Simulation summary

crystal, space group, method, remark, result
NiPdPtZn, I-4m2, r²SCAN, -, quadrupole coupling size (Pd) 70.9 MHz; highest NQR line (Pd) 21.3 MHz; field gradient Vzz (Zn) -1.55 ×10²¹ V/m²; field gradient's asymmetry (Zn) 0.00; quadrupole coupling size (Zn) 4.59 MHz; highest NQR line (Zn) 1.38 MHz
Y3Se, P-6m2, r2SCAN+rVV10, -, field gradient Vzz (Se) 5.57 ×10²¹ V/m²; field gradient's asymmetry (Se) 0.00
Y₂CuIn₈, P4/mmm, r²SCAN, -, elastic constant (C11) 97.6 GPa; elastic constant (C12) 38.0 GPa; elastic constant (C13) 48.6 GPa; elastic constant (C33) 96.3 GPa; elastic constant (C44) 18.7 GPa; elastic constant (C66) 29.9 GPa
Mg₅Zn₂, C2/c, r²SCAN, -, volume 20.2 Å³ per atom
SrCr₂B₆, Immm, r²SCAN, -, net moment 0.00 μB per atom
TlAcGeS₄, P2₁/m, r2SCAN+rVV10, -, nearest neighbours (Ge–S) 2.18 Å; nearest neighbours (Ac–S) 2.99 Å; nearest neighbours (Tl–S) 3.24 Å
ordered Hf₀.₅Ti₀.₅Pd₇, P4/mmm, r²SCAN, -, mean Bader basin volume (Hf) 11.9 Å³; mean Bader basin volume (Ti) 9.5 Å³; mean Bader basin volume (Pd) 15.8 Å³
Tl₃ScPu₂Te₆, C2/m, r2SCAN+rVV10, -, electron density of states mass 5.6 m_e; effective density of conduction states at 300 K 3.3e+20 per cm³; distance to the next conduction band of its spin 0.01 eV; hole mass 0.60 m_e; hole density of states mass 0.62 m_e; effective density of valence states at 300 K 1.2e+19 per cm³
Sr₃Ga₃Ge₂TaO₁₄, P321, r²SCAN, -, shear modulus 47.4 GPa; Young's modulus 123 GPa; Poisson ratio 0.30; density 5.43 g/cm³; hydrostatic bulk modulus 101 GPa; universal anisotropy index 0.17
TiPt₂Ga₂, Pmmn, r²SCAN, -, "electrons per atom (filled shells, Ga 4p) 2.2; band centre from the Fermi level (filled shells, Ga 4p) -3.77 eV"
La3Ru2Zn, P4/mmm, r²SCAN, -, mean interband ε2 from 800 to 2500 nm 33
PbCrO(BO3), Pnma, HSE, -, calculated least direct gap 3.58 eV; calculated band gap with spin-orbit coupling 3.21 eV
TiPtBi, R-3m, r2SCAN+rVV10, -, plasma frequency 2.42 eV; rms Fermi velocity 3.12 ×10⁵ m/s; resistivity times mean free path 28.3 ×10⁻¹⁶ Ω m²; lowest plasma frequency 1.65 eV; highest plasma frequency 2.73 eV; resistivity times mean free path along best axis 23.7 ×10⁻¹⁶ Ω m²
La₆Sb₃As₂Te, C2/m, r2SCAN+rVV10, "metallic, and in good metals electrons carry most of the heat", bulk over shear modulus 1.71; longitudinal sound speed 4.23 km/s; transverse sound speed 2.42 km/s; mean sound speed 2.69 km/s; Debye temperature 251 K; minimum lattice thermal conductivity 0.49 W/(m K)
C₁₀H₁₀CoN₁₂O₂, P2₁/c, r2SCAN+rVV10, -, volume 9.6 Å³ per atom
GdPd₂O₄, I4₁/a, r²SCAN, -, states at the Fermi level 0.46 per eV per atom
TiTaSe, P4/nmm, r2SCAN+rVV10, "metallic, and in good metals electrons carry most of the heat", bulk over shear modulus 1.49; longitudinal sound speed 3.86 km/s; transverse sound speed 2.30 km/s; mean sound speed 2.54 km/s; Debye temperature 286 K; minimum lattice thermal conductivity 0.67 W/(m K)
NpMo₂O₆, P4₂/mnm, r2SCAN+U, -, states at the Fermi level per eV per atom of its element (Np 6d) 0.042; states at the Fermi level per eV per atom of its element (Np 5f) 0.42; states at the Fermi level per eV per atom of its element (Mo 4d) 0.40; states at the Fermi level per eV per atom of its element (O 2p) 0.071
Y₂ScZrSb₄, P2/m, r2SCAN+rVV10, -, absorption of a small sphere in water (400 to 700 nm) 13 μm²/μm³; absorption of a small sphere in water (700 to 1350 nm) 6.2 μm²/μm³
Gd₃Mg₂Au₃In, Amm2, r²SCAN, -, "electrons per atom (filled shells, In 5s) 1.3; band centre from the Fermi level (filled shells, In 5s) -5.71 eV; electrons per atom (filled shells, In 5p) 2.7; band centre from the Fermi level (filled shells, In 5p) -2.38 eV"
CuMg₅O₆, C2/m, r²SCAN, -, largest spin moment within a sphere 0.67 μB
Ca₂FeNi₃Ge₄, P-4m2, r²SCAN, -, states at the Fermi level per eV per atom of its element (Ca 3d) 0.30; states at the Fermi level per eV per atom of its element (Fe 3d) 0.98; states at the Fermi level per eV per atom of its element (Ni 3d) 0.45; states at the Fermi level per eV per atom of its element (Ge 4s) 0.026; states at the Fermi level per eV per atom of its element (Ge 4p) 0.36
C₂₂H₃₆N₄O₈, P-1, r2SCAN+rVV10, -, mean Bader basin volume (C) 8.5 Å³; mean Bader basin volume (H) 5.8 Å³; mean Bader basin volume (O) 15.0 Å³; mean Bader basin volume (N) 11.7 Å³
LaPt₃In₃, P6₃/m, r²SCAN, -, resistivity times mean free path along worst axis 29.3 ×10⁻¹⁶ Ω m²